Simulation summary

AlIn2Cu3O6 (C2/m) | AM05 | energy of formation: -1.33 eV/atom